| crystal | space group | case | functional | result |
|---|---|---|---|---|
| ordered PbS0.5Se0.5 | P4/nmm | biaxially strained by -0.75% in the (001) plane | PET-MAD-S 1.6 (machine-learned potential) | ΔE vs. the undeformed cell 1.357 meV/atom; mean in-plane stress (negative in compression) -1.052 GPa |
| GaAsP2 | - | sheet, uniaxial strain εxx = +0.75%, x ∥ shortest lattice vector | DFT-PBE | ΔE vs. the undeformed cell 0.388 meV/atom; uniaxial stress (tension positive) 0.551 N/m |
| Sc3AlO6 | Cm | +1.6% uniaxial strain along [010], other dimensions held | DFT-PBE | ΔE vs. the undeformed cell 2.441 meV/atom; σ (uniaxial, tension positive) 4.562 GPa |
| TiNbO4 | I-4m2 | +0.8% uniaxial strain along [110] | MACE-MPA-0 (machine-learned potential) | ΔE vs. the undeformed cell 0.346 meV/atom; σ (uniaxial, tension positive) 1.107 GPa |
| BiO2 | P42/mnm | +2.4% uniaxial deformation along [001] | PET-OMat-S (machine-learned potential) | ΔE vs. the undeformed cell 4.208 meV/atom; σ (uniaxial, tension positive) 3.517 GPa |
| TaW2N3 | R32 | +2% biaxial strain in the (0001) plane | MACE-MPA-0 (machine-learned potential) | ΔE vs. the undeformed cell 19.16 meV/atom; mean in-plane stress (negative in compression) 13.67 GPa |
| ordered Hf1.5Ti0.5NbN3 | P-3m1 | biaxially strained by +0.75% in the (0001) plane | PET-OMat-S (machine-learned potential) | ΔE vs. the undeformed cell 1.487 meV/atom; mean in-plane stress (negative in compression) 2.861 GPa |
| GaInPSb | R3m | -0.8% uniaxial strain along [0001] | rev-vdW-DF2 | ΔE vs. the undeformed cell 0.594 meV/atom; σ (uniaxial, tension positive) -0.744 GPa |